Computed values

We ran HSE06 on Ba3Cr2S6 [R-3c, No. 167] and found that its cell volume per atom is 23.7 Å3/atom.

When the (21-30) surface of MnAl2Si [P63/mmc] is calculated with r2SCAN, the surface energy is 1.48 J m⁻².

We ran DD-r2SCANH with spin-orbit coupling on Li2Ba4Cd3P6 [Cmcm, No. 63] and found that its smallest vertical gap relative to the band gap E_g, both from DD-r2SCANH is 0.05 eV.

When HfTi5N6 [C2/m, No. 12] is calculated with r2SCAN+rVV10, the bulk elastic modulus is 292 GPa.

When Sc6O5 [C2/m, No. 12] is calculated with r2SCAN, the bulk elastic modulus is 166 GPa.

We ran r2SCAN on CrB-type VB (face: (1 1 1), rich: B) and found that its surface energy of the most stable (111) termination in the B-rich limit is 3.50 J m⁻² and its work function of the most stable (111) termination in the B-rich limit is 4.65 eV.

We ran r2SCAN on Mg8Ag4Cd [I4/mmm, No. 139] and found that its D_calc is 4.65 g cm⁻³, its E_hull (compound itself excluded from the hull) is 79 meV atom⁻¹, its cohesive energy E_c is 2.10 eV/atom and its density of states at the Fermi energy is 0.22 per eV per atom.

We ran r2SCAN on Ge32O [C2, No. 5] (NM calculation) and found that its cell volume per atom is 22.6 Å3/atom.

We ran r2SCAN on the (011) surface of Sc3PN [Cmcm] and found that its E_vac − E_F is 3.30 eV.

When the ErFe3Co2(0001) surface [P6/mmm, No. 191] (slab: large) is calculated with r2SCAN, the energy of adsorption of H2O (r²SCAN meta-GGA) is -0.85 eV, the energy of adsorption of NH3 (r²SCAN meta-GGA) is -1.02 eV and the ΔE_ad(H2O) − ΔE_ad(NH3) from DFT with r²SCAN is 0.168 eV.

We ran r2SCAN+DMFT at 600 K with a fixed double counting, paramagnetic on Hf2Re3Mn [P6_3/mmc, No. 194] (double counting: fixed, kelvin: 600) and found that its DMFT-calculated electronic gap of the paramagnet is 0.0 eV and its maximum root-mean-square z component of the instantaneous local moment in DMFT is 2.28 μ_B.

We ran r2SCAN+rVV10 on Ba3ZnO4 [I4/mcm] and found that its D_calc is 6.12 g cm⁻³, its E_hull (compound itself excluded from the hull) is 159 meV atom⁻¹ and its cohesive energy E_c is 4.91 eV/atom.

We ran r2SCAN+rVV10 on ScAg2 [I4/mmm, No. 139] and found that its formation energy from the elements is -0.29 eV/atom.

When ordered HgSe0.25S0.75 [Pmn2_1, No. 31] is calculated with r2SCAN+rVV10, the D_calc is 7.68 g cm⁻³, the E_hull (compound itself excluded from the hull) is 42 meV atom⁻¹ and the cohesive energy E_c is 2.07 eV/atom.

We ran r2SCAN on Nb36N35S [P-3m1, No. 164] (NM calculation) and found that its D_calc is 8.26 g cm⁻³, its cohesive energy E_c is 6.85 eV/atom and its density of states at the Fermi energy is 0.166 per eV per atom.

In the lab, InS (β, orthorhombic, Pnnm) shows a band gap of 2.07 eV (indirect). When InS [I4/mmm, No. 139] is calculated with HSE06, the computed band gap E_g is 0.62 eV.